Simulation summary

reaction MoO2(acac)2* → MoO2(CH3C(O)CC(CH3)O)(acac)* + H* on Mo(110) precovered with 1.1 acac per nm², 1.75 nm² cell, acac: acetylacetonate by harmonic transition-state theory on r2SCAN+rVV10//rev-vdW-DF2 (remark: the same calculation in rev-vdW-DF2 missed its lab check on clean surfaces' barriers; the program warned about an electronic state; the barrier may be far too high, as the path may not begin at the reactant's lowest pose; the search may have missed a lower arrangement of the layer; may be too fast, as any rise to the separated fragments isn't counted) → log10 k_fwd (s⁻¹) at 200 °C 3.9, log10 k_fwd (s⁻¹) at 300 °C 5.5, log10 k_fwd (s⁻¹) at 400 °C 6.7